r2SCAN gives Co$_{3}$Zr$_{2}$Si (P6$_{3}$/mmc) a permittivity at 633 nm (ε1) of -3.1 and a permittivity at 633 nm (ε2) of 24.
r2SCAN gives PaNa$_{4}$O$_{5}$ (I4/m) a permittivity at 633 nm (ε1) of 3.6 and a permittivity at 633 nm (ε2) of 1.9.